Simulation summary

Compound & Space group & Case & Functional & Remark & Result \\
\hline
Ga2AlAsNP & C2221 & - & PBEsol+D3(BJ) & doubtful: it includes the strain energy of another functional's geometry & formation energy referenced to the I-4m2 phases of Ga2AlAs2P and Ga2AlN2P 29.15 meV atom⁻¹ \\
SnSSe & - & two-dimensional crystal & r²SCAN & doubtful & ionisation energy 6.4 eV \\